- In8O8Te3S (P4/mmm, no. 123): r²SCAN DOS near E_F (about ±0.4 eV) 0.191 states/eV per atom
- CuInSbTe4 (Imma, no. 74): PBEsol+D3(BJ) DOS near E_F (about ±0.4 eV) 0.589 states/eV per atom